Simulation summary

## monoclinic hafnia (P2₁/c), substitutional Tc on the Hf site, net spin 2 μB at charge +1 and 3 μB at charge 0
r2SCAN + one-dimensional multiphonon theory with HSE06 coupling results
remark: the host also self-traps holes; from an extrapolated curve; depends on where the coupling is taken; such values missed their lab check badly, and real capture can be far faster
direct nonradiative multiphonon hole capture cross section at T = 300 K, initial charge state 0: 1.1e-15 cm²